ZrTi₃Si₂ (#42)
functional: PET-OMat-S (machine-learned potential)
E_mix (ref. Zr₂Si and Ti₂Si, both I4/mcm): 38.37 meV atom⁻¹